Calculated properties

Cr2As in P-62m by DFT (r2SCAN) => small-sphere absorption in water over the 400–700 nm range 13 μm²/μm³, small-sphere absorption in water over the 700–1350 nm range 6.2 μm²/μm³
Sr2Cu3InGe4 in P-4m2 by DFT (r2SCAN) => small-sphere absorption in water over the 400–700 nm range 16 μm²/μm³, small-sphere absorption in water over the 700–1350 nm range 7.8 μm²/μm³
Pd8Au in I4/mmm by DFT (r2SCAN) => small-sphere absorption in water over the 400–700 nm range 16 μm²/μm³, small-sphere absorption in water over the 700–1350 nm range 3.2 μm²/μm³
NaBa2O in Cmme by r2SCAN+rVV10 => small-sphere absorption in water over the 400–700 nm range 51 μm²/μm³, small-sphere absorption in water over the 700–1350 nm range 22 μm²/μm³
Ni3Cu in Imm2 by DFT (r2SCAN) => small-sphere absorption in water over the 400–700 nm range 17 μm²/μm³, small-sphere absorption in water over the 700–1350 nm range 3.5 μm²/μm³
MnCo3 in Immm by DFT (r2SCAN) => small-sphere absorption in water over the 400–700 nm range 14 μm²/μm³, small-sphere absorption in water over the 700–1350 nm range 6.0 μm²/μm³
Zr6CuAu in Pm-3 by DFT (r2SCAN) => small-sphere absorption in water over the 400–700 nm range 15 μm²/μm³, small-sphere absorption in water over the 700–1350 nm range 3.2 μm²/μm³
TiCoSi in P-62m by DFT (r2SCAN) => small-sphere absorption in water over the 400–700 nm range 8.6 μm²/μm³, small-sphere absorption in water over the 700–1350 nm range 2.4 μm²/μm³
La2Al17 in R-3m by DFT (r2SCAN) => small-sphere absorption in water over the 400–700 nm range 6.5 μm²/μm³, small-sphere absorption in water over the 700–1350 nm range 1.7 μm²/μm³
CrFeRh6 in P4/mmm by DFT (r2SCAN) => small-sphere absorption in water over the 400–700 nm range 8.0 μm²/μm³, small-sphere absorption in water over the 700–1350 nm range 2.2 μm²/μm³
BaPd6Si4 in P-6m2 by DFT (r2SCAN) => small-sphere absorption in water over the 400–700 nm range 20 μm²/μm³, small-sphere absorption in water over the 700–1350 nm range 5.7 μm²/μm³
CaRuRh2Ga4 in R-3m by DFT (r2SCAN) => small-sphere absorption in water over the 400–700 nm range 16 μm²/μm³, small-sphere absorption in water over the 700–1350 nm range 5.1 μm²/μm³